{"compound": "the aqueous cleavage of the Si-O bond of Si(OSiH3)2F-OSiH3 (a cluster model of SiO2) by water (helped by H3PO4)", "system": "3 further explicit waters, etchant at 1 mol/L, associative path", "method": "r2SCAN-D4/SMD//B3LYP-D4", "remark": "this method missed its lab check", "Gibbs energy of the reactant complex relative to the separated reactants (25 °C) [kJ/mol]": 29.7, "Gibbs energy of the first transition state relative to the separated reactants (Si-O forms, 25 °C) [kJ/mol]": 59.4, "Gibbs energy of the first intermediate relative to the separated reactants (adduct, 25 °C) [kJ/mol]": 44.2, "Gibbs energy of the second intermediate relative to the separated reactants (adduct, 25 °C) [kJ/mol]": 53.6, "Gibbs energy of the third intermediate relative to the separated reactants (adduct, 25 °C) [kJ/mol]": 57.1, "Gibbs energy of the product complex relative to the separated reactants (25 °C) [kJ/mol]": 37.7}
{"compound": "hydrolytic Si–N scission by the acid H3O⁺(aq) in a SiF3-NH2 cluster representing silicon nitride", "system": "3 additional explicit water molecules, 1 M etchant, associative mechanism", "method": "PBE0-D3(BJ)/SMD//B3LYP-D4", "remark": "this method missed its lab check; probably too high, as the hydronium must stay beside the bond", "Gibbs energy of the reactant complex relative to the separated reactants (25 °C) [kJ/mol]": 35.9, "Gibbs energy of the first transition state relative to the separated reactants (Si-O forms and H transfer, 25 °C) [kJ/mol]": 55.8, "Gibbs energy of the first intermediate relative to the separated reactants (adduct, 25 °C) [kJ/mol]": 35.6, "Gibbs energy of the second intermediate relative to the separated reactants (adduct, 25 °C) [kJ/mol]": -14.5, "Gibbs energy of the third intermediate relative to the separated reactants (adduct, 25 °C) [kJ/mol]": -28.1, "Gibbs energy of the fourth transition state relative to the separated reactants (Si-N breaks and 3 H transfers, 25 °C) [kJ/mol]": 20.8}
{"compound": "the aqueous cleavage of the Si-C bond of Si(OH)3-CH(SiH3)2 (a cluster model of SiC or SiCO) by HF", "system": "3 further explicit waters, etchant at 1 mol/L, associative path", "method": "LC-ωPBE-D3(BJ)/SMD//B3LYP-D4", "remark": "this method missed its lab check", "Gibbs energy of the reactant complex relative to the separated reactants (25 °C) [kJ/mol]": 18.0, "Gibbs energy of the first transition state relative to the separated reactants (Si-F forms, 25 °C) [kJ/mol]": 60.7, "Gibbs energy of the intermediate relative to the separated reactants (adduct, 25 °C) [kJ/mol]": 54.4, "Gibbs energy of the second transition state relative to the separated reactants (Si-C breaks and 2 H transfers, 25 °C) [kJ/mol]": 147.7, "Gibbs energy of the product complex relative to the separated reactants (25 °C) [kJ/mol]": -71.1}
{"compound": "hydrolytic cleavage of the gallium–antimony bond of the GaSb model compound Ga(OH)2(H2O)-SbH2 by H3O⁺ in aqueous acid", "system": "hydrolytic pathway, 1 M etchant, 3 added explicit waters", "method": "ωB97M-V/C-PCM//B3LYP-D4", "remark": "this method missed its lab check; includes the metal's uptake of water; the metal may hold too few waters", "Gibbs energy of the reactant complex relative to the separated reactants (25 °C) [kJ/mol]": -21.4, "Gibbs energy of the first transition state relative to the separated reactants (3 H transfers, 25 °C) [kJ/mol]": 94.3, "Gibbs energy of the intermediate relative to the separated reactants (with the bond whole and no new group other than water on the metal, 25 °C) [kJ/mol]": 54.2, "Gibbs energy of the second transition state relative to the separated reactants (Ga-O forms and Ga-Sb breaks, 25 °C) [kJ/mol]": 59.0, "Gibbs energy of the product complex relative to the separated reactants (25 °C) [kJ/mol]": 23.7}
{"compound": "aqueous cleavage of the Ge-S bond of Ge(OH)3-SGeH3 (a cluster model of sulfur-passivated germanium) by HF2⁻", "system": "3 additional explicit water molecules, 1 M etchant, associative mechanism", "method": "ωB97M-V/SMD//B3LYP-D4", "remark": "this method missed its lab check", "Gibbs energy of the reactant complex relative to the separated reactants (25 °C) [kJ/mol]": 5.3, "Gibbs energy of the first transition state relative to the separated reactants (Ge-F forms, 25 °C) [kJ/mol]": 37.4, "Gibbs energy of the intermediate relative to the separated reactants (adduct, 25 °C) [kJ/mol]": 17.6, "Gibbs energy of the second transition state relative to the separated reactants (Ge-S breaks, 25 °C) [kJ/mol]": 62.4, "Gibbs energy of the product complex relative to the separated reactants (25 °C) [kJ/mol]": 5.9}
{"compound": "hydrolytic cleavage of the hafnium–oxygen bond of the HfO2 model compound Hf(OH)3-OHf(OH)3 by H3O⁺ in aqueous acid", "system": "no further explicit waters, etchant at 1 mol/L, hydrolysis", "method": "LC-ωPBE-D3(BJ)/SMD//B3LYP-D4", "remark": "this method missed its lab check; includes the metal's uptake of water; the metal may hold too few waters; with so few waters the separated reactants lie too high, so the etchant seems too reactive; forms with a further bridge, which can be much lower, were left out", "Gibbs energy of the reactant complex relative to the separated reactants (25 °C) [kJ/mol]": -94.0, "Gibbs energy of the transition state relative to the separated reactants (Hf-O breaks, 25 °C) [kJ/mol]": -30.8, "Gibbs energy of the product complex relative to the separated reactants (25 °C) [kJ/mol]": -34.6}
{"compound": "scission of the Si-N bond of Si(NHSiH3)(OH)2-NHSiH3 (a Si3N4 model cluster) by HF2⁻ in aqueous solution", "system": "3 additional explicit water molecules, 1 M etchant, associative mechanism", "method": "LC-ωPBE-D3(BJ)/SMD//B3LYP-D4", "remark": "this method missed its lab check", "Gibbs energy of the reactant complex relative to the separated reactants (25 °C) [kJ/mol]": 14.3, "Gibbs energy of the first transition state relative to the separated reactants (Si-F forms, 25 °C) [kJ/mol]": 58.8, "Gibbs energy of the intermediate relative to the separated reactants (adduct, 25 °C) [kJ/mol]": 8.5, "Gibbs energy of the second transition state relative to the separated reactants (Si-N breaks, 25 °C) [kJ/mol]": 16.9, "Gibbs energy of the product complex relative to the separated reactants (25 °C) [kJ/mol]": -4.9}
{"compound": "Ti-O bond-breaking reaction in aqueous etching of Ti silicate by the F⁻ ion (cluster model Ti(OH)3-OSi(OH)3)", "system": "pathway with the entering group first bound to the metal, at 1 M etchant with 3 more explicit waters", "method": "ωB97M-V/C-PCM//B3LYP-D4", "remark": "this method missed its lab check; includes the metal's uptake of water; the metal may hold too few waters; forms with a further bridge, which can be much lower, were left out", "Gibbs energy of the reactant complex relative to the separated reactants (25 °C) [kJ/mol]": -13.4, "Gibbs energy of the first transition state relative to the separated reactants (Ti-F forms, 25 °C) [kJ/mol]": 0.3, "Gibbs energy of the first intermediate relative to the separated reactants (with the bond whole and a new group other than water on the metal, 25 °C) [kJ/mol]": -38.7, "Gibbs energy of the second transition state relative to the separated reactants (2 H transfers, 25 °C) [kJ/mol]": 5.6, "Gibbs energy of the second intermediate relative to the separated reactants (with the bond whole and a new group other than water on the metal, 25 °C) [kJ/mol]": -10.2, "Gibbs energy of the third transition state relative to the separated reactants (Ti-O breaks, 25 °C) [kJ/mol]": -4.1}
{"compound": "the aqueous cleavage of the Zn-O bond of Zn(OH)(H2O)2-OSn(OH)3 (a cluster model of an oxide of In, Ga, Zn or Sn, such as IGZO or ITO) by H3PO4", "system": "3 further explicit waters, etchant at 1 mol/L, a path on which the metal first binds the new group", "method": "ωB97M-V/SMD//B3LYP-D4", "remark": "this method missed its lab check; includes the metal's uptake of water; the metal may hold too few waters; forms with a further bridge, which can be much lower, were left out", "Gibbs energy of the reactant complex relative to the separated reactants (25 °C) [kJ/mol]": -108.7, "Gibbs energy of the first transition state relative to the separated reactants (Zn-O forms, 25 °C) [kJ/mol]": -101.5, "Gibbs energy of the intermediate relative to the separated reactants (with the bond whole and a new group other than water on the metal, 25 °C) [kJ/mol]": -117.4, "Gibbs energy of the second transition state relative to the separated reactants (Zn-O breaks, 25 °C) [kJ/mol]": -103.3, "Gibbs energy of the product complex relative to the separated reactants (25 °C) [kJ/mol]": -107.3}
{"compound": "cleavage of the B–O bond by aqueous HF2⁻ in the B(OH)2-OB(OH)2 cluster model of B2O3", "system": "3 additional explicit water molecules, 1 M etchant, associative mechanism", "method": "r2SCAN-D4/SMD//B3LYP-D4", "remark": "this method missed its lab check", "Gibbs energy of the reactant complex relative to the separated reactants (25 °C) [kJ/mol]": 0.5, "Gibbs energy of the first transition state relative to the separated reactants (B-F forms and H transfer, 25 °C) [kJ/mol]": 34.7, "Gibbs energy of the intermediate relative to the separated reactants (adduct, 25 °C) [kJ/mol]": 4.9, "Gibbs energy of the second transition state relative to the separated reactants (B-O breaks and H transfer, 25 °C) [kJ/mol]": 31.5, "Gibbs energy of the product complex relative to the separated reactants (25 °C) [kJ/mol]": -12.0}
{"compound": "aqueous cleavage of the Si-O bond of Si(CH(CH3)2)(OH)2-OSiH3 (a cluster model of a low-k film or a silane's monolayer) by HF with H3O⁺", "system": "3 additional explicit water molecules, 1 M preassociated etchant, associative pathway", "method": "LC-ωPBE-D3(BJ)/SMD//B3LYP-D4", "remark": "this method missed its lab check", "Gibbs energy of the reactant complex relative to the separated reactants (25 °C) [kJ/mol]": 30.1, "Gibbs energy of the first transition state relative to the separated reactants (Si-F forms and 2 H transfers, 25 °C) [kJ/mol]": 72.4, "Gibbs energy of the first intermediate relative to the separated reactants (adduct, 25 °C) [kJ/mol]": 33.2, "Gibbs energy of the second transition state relative to the separated reactants (H transfer, 25 °C) [kJ/mol]": 53.9, "Gibbs energy of the second intermediate relative to the separated reactants (adduct, 25 °C) [kJ/mol]": 55.7, "Gibbs energy of the third transition state relative to the separated reactants (H transfer, 25 °C) [kJ/mol]": 55.6}
{"compound": "Zr–O bond rupture upon HF2⁻ attack on the Zr-silicate model compound Zr(OH)3-OSi(OH)3 in aqueous media", "system": "pathway with the entering group first bound to the metal, at 1 M etchant with 3 more explicit waters", "method": "LC-ωPBE-D3(BJ)/SMD//B3LYP-D4", "remark": "this method missed its lab check; includes the metal's uptake of water; the metal may hold too few waters; forms with a further bridge, which can be much lower, were left out", "Gibbs energy of the reactant complex relative to the separated reactants (25 °C) [kJ/mol]": -41.0, "Gibbs energy of the first transition state relative to the separated reactants (Zr-F forms, 25 °C) [kJ/mol]": -8.7, "Gibbs energy of the first intermediate relative to the separated reactants (with the bond whole and a new group other than water on the metal, 25 °C) [kJ/mol]": -78.9, "Gibbs energy of the second transition state relative to the separated reactants (Zr-F forms, 25 °C) [kJ/mol]": -39.4, "Gibbs energy of the second intermediate relative to the separated reactants (with the bond whole and a new group other than water on the metal, 25 °C) [kJ/mol]": -100.6, "Gibbs energy of the third transition state relative to the separated reactants (2 H transfers, 25 °C) [kJ/mol]": -62.4}
{"compound": "Si-H cleavage by H2O(l) in SiH2(SiH3)-H (cluster model for Si)", "system": "direct reaction in pure water with 3 more waters included explicitly, no intermediate adduct", "method": "ωB97M-V/C-PCM//B3LYP-D4", "remark": "this method missed its lab check", "Gibbs energy of the reactant complex relative to the separated reactants (25 °C) [kJ/mol]": 26.0, "Gibbs energy of the transition state relative to the separated reactants (Si-O forms, Si-H breaks and 4 H transfers, 25 °C) [kJ/mol]": 139.1, "Gibbs energy of the product complex relative to the separated reactants (25 °C) [kJ/mol]": -31.8}
{"compound": "F⁻-induced Si–N bond scission in Si(NHSiH3)(NH2)2-NHSiH3 (a cluster representing silicon nitride) in water", "system": "3 additional explicit water molecules, 1 M etchant, associative mechanism", "method": "ωB97M-V/C-PCM//B3LYP-D4", "remark": "this method missed its lab check", "Gibbs energy of the reactant complex relative to the separated reactants (25 °C) [kJ/mol]": 32.1, "Gibbs energy of the first transition state relative to the separated reactants (Si-F forms, 25 °C) [kJ/mol]": 56.0, "Gibbs energy of the first intermediate relative to the separated reactants (adduct, 25 °C) [kJ/mol]": 40.3, "Gibbs energy of the second intermediate relative to the separated reactants (adduct, 25 °C) [kJ/mol]": 72.4, "Gibbs energy of the third transition state relative to the separated reactants (Si-N breaks, 25 °C) [kJ/mol]": 81.9, "Gibbs energy of the product complex relative to the separated reactants (25 °C) [kJ/mol]": 9.3}
{"compound": "In–O bond cleavage in In(OH)2(H2O)-OIn(OH)2(H2O) (a cluster model of In2O3) by H2SO4 in aqueous solution", "system": "explicit solvation by 3 extra waters, 1 molar etchant in preassociated form, bond from metal to entering group formed first", "method": "ωB97M-V/SMD//B3LYP-D4", "remark": "this method missed its lab check; includes the metal's uptake of water; the metal may hold too few waters; forms with a further bridge, which can be much lower, were left out", "Gibbs energy of the reactant complex relative to the separated reactants (25 °C) [kJ/mol]": -125.4, "Gibbs energy of the first transition state relative to the separated reactants (In-O forms, 25 °C) [kJ/mol]": -113.2, "Gibbs energy of the first intermediate relative to the separated reactants (with the bond whole and a new group other than water on the metal, 25 °C) [kJ/mol]": -160.1, "Gibbs energy of the second transition state relative to the separated reactants (2 H transfers, 25 °C) [kJ/mol]": -113.4, "Gibbs energy of the second intermediate relative to the separated reactants (with the bond whole and a new group other than water on the metal, 25 °C) [kJ/mol]": -118.4, "Gibbs energy of the third transition state relative to the separated reactants (In-O breaks, 25 °C) [kJ/mol]": -99.2}
{"compound": "Zn-O cleavage step in wet etching of In, Ga, Zn or Sn oxide (e.g. IGZO or ITO) with aqueous HCl (cluster model Zn(OH)(H2O)2-OGa(OH)2(H2O))", "system": "explicit solvation by 3 extra waters, 1 molar etchant in preassociated form, bond from metal to entering group formed first", "method": "ωB97M-V/SMD//B3LYP-D4", "remark": "this method missed its lab check; includes the metal's uptake of water; the metal may hold too few waters; forms with a further bridge, which can be much lower, were left out", "Gibbs energy of the reactant complex relative to the separated reactants (25 °C) [kJ/mol]": -66.9, "Gibbs energy of the first transition state relative to the separated reactants (Zn-Cl forms, 25 °C) [kJ/mol]": -50.4, "Gibbs energy of the intermediate relative to the separated reactants (with the bond whole and a new group other than water on the metal, 25 °C) [kJ/mol]": -81.1, "Gibbs energy of the second transition state relative to the separated reactants (Zn-O breaks, 25 °C) [kJ/mol]": -62.3, "Gibbs energy of the product complex relative to the separated reactants (25 °C) [kJ/mol]": -75.8}
{"compound": "hydrolytic Si–N scission mediated by aqueous H3PO4 in a Si(NH2)(OH)2-NH2 cluster representing silicon nitride", "system": "3 additional explicit water molecules, 1 M etchant, associative mechanism", "method": "PBE0-D3(BJ)/SMD//B3LYP-D4", "remark": "this method missed its lab check", "Gibbs energy of the reactant complex relative to the separated reactants (25 °C) [kJ/mol]": -22.5, "Gibbs energy of the first transition state relative to the separated reactants (Si-O forms, 25 °C) [kJ/mol]": 0.5, "Gibbs energy of the first intermediate relative to the separated reactants (adduct, 25 °C) [kJ/mol]": -13.5, "Gibbs energy of the second transition state relative to the separated reactants (H transfer, 25 °C) [kJ/mol]": -14.4, "Gibbs energy of the second intermediate relative to the separated reactants (adduct, 25 °C) [kJ/mol]": -20.2, "Gibbs energy of the third transition state relative to the separated reactants (2 H transfers, 25 °C) [kJ/mol]": -15.5}
{"compound": "aqueous cleavage of the Si-O bond of Si(OSi(OH)3)2F-OSi(OH)3 (a cluster model of SiO2) by HF", "system": "3 additional explicit water molecules, 1 M etchant, associative mechanism", "method": "PBE0-D3(BJ)/SMD//B3LYP-D4", "remark": "this method missed its lab check", "Gibbs energy of the reactant complex relative to the separated reactants (25 °C) [kJ/mol]": 2.5, "Gibbs energy of the first transition state relative to the separated reactants (Si-F forms and H transfer, 25 °C) [kJ/mol]": 53.5, "Gibbs energy of the first intermediate relative to the separated reactants (adduct, 25 °C) [kJ/mol]": 37.4, "Gibbs energy of the second transition state relative to the separated reactants (H transfer, 25 °C) [kJ/mol]": 47.1, "Gibbs energy of the second intermediate relative to the separated reactants (adduct, 25 °C) [kJ/mol]": 44.2, "Gibbs energy of the third transition state relative to the separated reactants (Si-O breaks, 25 °C) [kJ/mol]": 46.2}
{"compound": "the aqueous cleavage of the Si-C bond of Si(OH)3-CH2SiH3 (a cluster model of SiC or SiCO) by F⁻", "system": "3 further explicit waters, etchant at 1 mol/L, associative path", "method": "r2SCAN-D4/SMD//B3LYP-D4", "remark": "this method missed its lab check", "Gibbs energy of the reactant complex relative to the separated reactants (25 °C) [kJ/mol]": 3.7, "Gibbs energy of the intermediate relative to the separated reactants (adduct, 25 °C) [kJ/mol]": 39.3, "Gibbs energy of the second transition state relative to the separated reactants (Si-C breaks and H transfer, 25 °C) [kJ/mol]": 125.7, "Gibbs energy of the product complex relative to the separated reactants (25 °C) [kJ/mol]": -62.3}
{"compound": "aqueous cleavage of the Ge-O bond of Ge(OH)3-OSiH3 (a cluster model of SiGe's oxide) by H2O2 (keeping its O-O bond)", "system": "3 additional explicit water molecules, 1 M etchant, associative mechanism", "method": "DLPNO-CCSD(T)/CBS//B3LYP-D4 plus ωB97M-V/SMD solvation", "remark": "this method missed its lab check", "Gibbs energy of the reactant complex relative to the separated reactants (25 °C) [kJ/mol]": 25.8, "Gibbs energy of the first transition state relative to the separated reactants (Ge-O forms and H transfer, 25 °C) [kJ/mol]": 68.7, "Gibbs energy of the intermediate relative to the separated reactants (adduct, 25 °C) [kJ/mol]": 66.7, "Gibbs energy of the second transition state relative to the separated reactants (Ge-O breaks and H transfer, 25 °C) [kJ/mol]": 87.7, "Gibbs energy of the product complex relative to the separated reactants (25 °C) [kJ/mol]": 44.5}
{"compound": "Si–O bond cleavage in Si(OH)2F-OH by F⁻ in aqueous solution", "system": "3 additional explicit water molecules, 1 M etchant, associative mechanism", "method": "DLPNO-CCSD(T)/CBS//B3LYP-D4 plus ωB97M-V/SMD solvation", "remark": "this method missed its lab check", "Gibbs energy of the reactant complex relative to the separated reactants (25 °C) [kJ/mol]": 10.1, "Gibbs energy of the first transition state relative to the separated reactants (Si-F forms, 25 °C) [kJ/mol]": 22.9, "Gibbs energy of the intermediate relative to the separated reactants (adduct, 25 °C) [kJ/mol]": -1.6, "Gibbs energy of the second transition state relative to the separated reactants (Si-O breaks and H transfer, 25 °C) [kJ/mol]": 77.7, "Gibbs energy of the product complex relative to the separated reactants (25 °C) [kJ/mol]": -0.7}
{"compound": "the aqueous cleavage of the B-O bond of B(OH)2-OSi(OH)3 (a cluster model of borosilicate glass) by H3PO4", "system": "2 further explicit waters, etchant at 1 mol/L, associative path", "method": "ωB97M-V/C-PCM//B3LYP-D4", "remark": "this method missed its lab check", "Gibbs energy of the reactant complex relative to the separated reactants (25 °C) [kJ/mol]": 12.5, "Gibbs energy of the first transition state relative to the separated reactants (B-O forms, 25 °C) [kJ/mol]": 26.8, "Gibbs energy of the first intermediate relative to the separated reactants (adduct, 25 °C) [kJ/mol]": 31.1, "Gibbs energy of the second intermediate relative to the separated reactants (adduct, 25 °C) [kJ/mol]": 42.2, "Gibbs energy of the third transition state relative to the separated reactants (B-O breaks, 25 °C) [kJ/mol]": 54.4, "Gibbs energy of the product complex relative to the separated reactants (25 °C) [kJ/mol]": 26.4}
{"compound": "Ge–H bond cleavage in the germanium cluster model GeH(GeH3)2-H by HF2⁻ in aqueous solution", "system": "direct mechanism with no adduct intermediate, 2 additional explicit waters, etchant concentration 1 mol/L", "method": "LC-ωPBE-D3(BJ)/SMD//B3LYP-D4", "remark": "this method missed its lab check", "Gibbs energy of the reactant complex relative to the separated reactants (25 °C) [kJ/mol]": 29.2, "Gibbs energy of the transition state relative to the separated reactants (Ge-F forms, Ge-H breaks and H transfer, 25 °C) [kJ/mol]": 138.4, "Gibbs energy of the product complex relative to the separated reactants (25 °C) [kJ/mol]": 26.0}
{"compound": "aqueous cleavage of the Ge-F bond of [GeF5-F]²⁻ by water (helped by HF)", "system": "3 extra explicit H2O, [etchant] = 1 M, dissociative mechanism", "method": "ωB97M-V/C-PCM//B3LYP-D4", "remark": "this method missed its lab check; continuum solvation is poor at so high a charge", "Gibbs energy of the reactant complex relative to the separated reactants (25 °C) [kJ/mol]": 10.4, "Gibbs energy of the first transition state relative to the separated reactants (Ge-F breaks and H transfer, 25 °C) [kJ/mol]": 88.3, "Gibbs energy of the intermediate relative to the separated reactants (with the bond broken and nothing in its place, 25 °C) [kJ/mol]": 80.8, "Gibbs energy of the product complex relative to the separated reactants (25 °C) [kJ/mol]": 25.2}